Calculated properties

We ran r2SCAN on AlCNi3 (space group Pm-3m, cubic) and found that its near-Fermi-level density of states (DOS, window half-width ≈ 0.2 eV) is 0.391 states/eV per atom. We ran LDA on α′-InAg3 (remark: doubtful) and found that its near-Fermi-level density of states (DOS, window half-width ≈ 0.2 eV) is 0.298 states/eV per atom.